Calculated properties

With r²SCAN+rVV10, we obtain for a free-standing (001) slab of polar orthorhombic (Pca21) ZrO2 with 6 cation layers (polar axis c, with 3 H2O taken up on each face and 1 × (H⁺ taken off on the positive face and H⁺ added on the negative face) per 27 Å² cell) (remark: not checked against measurements) a change from the bulk in the spacing between cation layers 1 and 2 (counted from the polarization's positive face) of -0.2 %, a change from the bulk in the spacing between cation layers 2 and 3 (counted from the polarization's positive face) of -0.5 %, a change from the bulk in the spacing between cation layers 3 and 4 (counted from the polarization's positive face) of -0.2 %, a change from the bulk in the spacing between cation layers 4 and 5 (counted from the polarization's positive face) of 0.1 % and a change from the bulk in the spacing between cation layers 5 and 6 (counted from the polarization's positive face) of -0.8 %. With r²SCAN+rVV10, we obtain for a free-standing (010) slab of polar orthorhombic (Pca21) HfO2 with 6 cation layers (polar axis c, with 1 NH3 taken up on each face per 26 Å² cell) (remark: not checked against measurements) a change from the bulk in the spacing between cation layers 1 and 2 (counted from the surface, mean of both faces) of -2.6 %, a change from the bulk in the spacing between cation layers 2 and 3 (counted from the surface, mean of both faces) of 0.4 % and a change from the bulk in the spacing between cation layers 3 and 4 (counted from the surface, mean of both faces) of -0.5 %.